## Sc$_{3}$VO$_{4}$Br$_{4}$ [Fmm2], under an applied pressure of 3 GPa
rev-vdW-DF2+U results
net spin moment: 0.17 Bohr magnetons per atom

## orthorhombic MnMo2Pt4V [No. 65]
r²SCAN results
remark: doubtful
net spin moment: 0.31 Bohr magnetons per atom

## FePtF$_{6}$ [R$\bar{3}$]
r2SCAN+rVV10 results
net spin moment: 0.50 Bohr magnetons per atom

## Fe$_{3}$Pt$_{6}$MnNi$_{2}$ [C2/m]
HSE06 results
remark: not the ground state
net spin moment: 1.58 Bohr magnetons per atom

## Sc$_{2}$VAlN [P4/mmm]
HSE06 results
net spin moment: 0.44 Bohr magnetons per atom

## CoPdAg2In [P3m1]
AM05 results
net spin moment: 0.37 Bohr magnetons per atom

## FeAl [Imma], +3% biaxial strain in the (001) plane, other dimensions held
HSE06 results
remark: doubtful: it relaxed to a cell whose proportions differ from the given one's by over 8%
net spin moment: 1.29 Bohr magnetons per atom

## InMnVF$_{6}$ [P312]
PBEsol+SOC results
net spin moment: 0.78 Bohr magnetons per atom

## Sr4ZnCuO6 [C2/m]
AM05 results
net spin moment: 0.08 Bohr magnetons per atom

## trigonal DyNi2O6 [No. 162]
PBEsol results
remark: doubtful: a reported test of magnetic order or of stability may not show what is said of it
net spin moment: 0.66 Bohr magnetons per atom

## γ′-Ni$_{3}$Ga
mBEEF results
net spin moment: 0.25 Bohr magnetons per atom
experiment: Ni3Ga (Pm-3m): saturation moment per atom = 0.029 μB (doped with 0.1 at.% Fe; printed per Fe atom, magnetization)

## barium hexafluoroiridate(IV) (BaIrF$_{6}$) [R$\bar{3}$m], (11$\bar{2}$0) biaxial strain, ε = +0.75%
PBEsol results
net spin moment: 0.12 Bohr magnetons per atom

## MnFeCo2Ni8 [Fmm2]
PBEsol results
net spin moment: 1.12 Bohr magnetons per atom

## VF$_{2}$Cl$_{2}$ [P2/c], under an applied pressure of 3 GPa
MS1 results
net spin moment: 0.20 Bohr magnetons per atom

## RbFeSe$_{2}$ [C2/c], (010) biaxial strain, ε = +1.6%
HSE12s results
net spin moment: 0.00 Bohr magnetons per atom

## AgCuMnSiTe$_{4}$ [I$\bar{4}$]
r²SCAN results
net spin moment: 0.62 Bohr magnetons per atom

## VFe$_{2}$Ni [P4/mmm], under an applied pressure of 2.5 GPa
AM05 results
remark: doubtful
net spin moment: 0.61 Bohr magnetons per atom

## CaIrFeGe$_{2}$ [F222]
HSE06 results
net spin moment: 0.65 Bohr magnetons per atom

## vanadium ditelluride (VTe$_{2}$) [R3m], lattice parameters set to TaTe$_{2}$ values
mBEEF results
net spin moment: 0.33 Bohr magnetons per atom

## Fe$_{5}$Pt [Cmmm]
PBEsol+SOC results
net spin moment: 2.26 Bohr magnetons per atom

## TbSBr [Pmmn]
r2SCAN+D3(BJ) results
remark: not the ground state
net spin moment: 2.00 Bohr magnetons per atom

## nickel metavanadate (NiV$_{2}$O$_{6}$) [C2/m]
PBEsol+U results
net spin moment: 0.22 Bohr magnetons per atom

## L12 MnPt$_{3}$, (111) biaxial strain, ε = +2%
r²SCAN results
net spin moment: 1.16 Bohr magnetons per atom
experiment: unstrained MnPt3 (Cu3Au type, Pm-3m): saturation moment per atom = 1.03 μB (77 K)

## TlMnF$_{6}$ [R$\bar{3}$], lattice parameters set to TlCoF$_{6}$ values
HSE06 results
remark: doubtful: the result may owe much to the strain of another method's geometry
net spin moment: 0.25 Bohr magnetons per atom